When MnGaGe [P4/nmm] is calculated with optB88-vdW, the density of states within about 0.2 eV of the Fermi level is 0.629 states/eV per atom, the spin polarisation near the Fermi level is -58.12 % and the largest spin moment on one atom is 1.736 μB. As measured, it has an ordered moment of 1.66 μB (Cu2Sb type, for Mn, M(I) site). When Fe₅Pb [P3̄m1] is calculated with SCAN, the density of states within about 0.2 eV of the Fermi level is 0.537 states/eV per atom, the spin polarisation near the Fermi level is -33.80 % and the largest spin moment on one atom is 2.860 μB. We ran DFT-PBEsol on Sr3WO6 [C2/m] and found that its electron effective mass is 0.93 electron masses. When NaTaF₆ [P4₂/mcm] is calculated with DFT-PBEsol, the lowest optical phonon at the zone centre (negative if imaginary) is 30.69 cm⁻¹, the mean electronic relative permittivity is 2.155, the long-wavelength refractive index (mean over directions) is 1.468 and the birefringence (extraordinary less ordinary index) is 0.007.